First-principles data

When Ge on Si's site next to interstitial Co in diamond cubic Si [Fd-3m] (charge +1, spin 1, about C2v symmetry, nucleus: Co with 9 Si at 2.42 to 2.75 Å and 1 Ge at 2.77 Å, part of the defect and with the most spin) is calculated with PBEsol on HSE06 geometries (remark: not checked against measurements), the cobalt-59 electric quadrupole coupling constant eQV_zz/h is 3.68 MHz.
When a Co atom occupying a Ga lattice site in GaN (charge -1, spin 3/2, about C3v symmetry, nucleus: Co with 4 N at 2.02 to 2.03 Å, part of the defect and with the most spin) is calculated with r2SCAN on HSE06 geometries (remark: not checked against measurements), the cobalt-59 electric quadrupole coupling constant eQV_zz/h is -3.86 MHz.